Calculated properties

Within r²SCAN, the (10-1) surface of Sr2TmTaO6 in P21/c (ending in O over O and O, from the bulk band edges) (remark: 4f levels left out) is found to have an electron affinity of 1.88 eV.

Within HSE, the (10-12) face of hexagonal Ag1 P1 Sr1 in P63/mmc (top layer AgP, then 2 Sr, from the bulk band edges) is found to have an electron affinity of 2.22 eV.

Within HSE, the (110) face of tetragonal Be1 Cu2 Ge1 Te4 in I-4 (top layer CuGeTe2, then CuBeTe2, from the bulk band edges) is found to have an electron affinity of 4.53 eV.

The (01-12) face of rhombohedral Ba2 Ni1 O6 Te1 in R-3m (top layer Ba, then O, from the bulk band edges) was studied in r2SCAN+U, where its electron affinity equals 1.35 eV.

The (100) face of tetragonal Ba1 O6 Sr1 Ti2 in P4/mmm (top layer Ti2O4, then BaSrO2, from the bulk band edges) was studied in r²SCAN, where its electron affinity equals 4.64 eV.

Within r2SCAN+rVV10, the (110) face of orthorhombic Bi3 Ga1 S6 in Cmc21 (top layer S, then Bi, S and S, from the bulk band edges) is found to have an electron affinity of 4.42 eV.

The (0001) surface of WMo2Se2S4 in P3m1 (ending in Se over Mo, Se, S and W, from the bulk band edges) was studied in r2SCAN+rVV10, where its electron affinity equals 4.56 eV.

The (10-14) face of rhombohedral Li1 S2 Sc1 in R-3m (top layer Li1 S2 Sc1, then Li1 S2 Sc1, from the bulk band edges) was studied in HSE, where its electron affinity equals 3.47 eV.